Within r2SCAN meta-GGA, Ca2UPuP4 (space group P2/m) is found to have a N(E_F) with SOC of 0.52 per eV per atom. orthorhombic Al₃Au₂HfNiZr₂ (space group Amm2, orthorhombic) was studied in r2SCAN meta-GGA, where its N(E_F) with SOC equals 0.36 per eV per atom.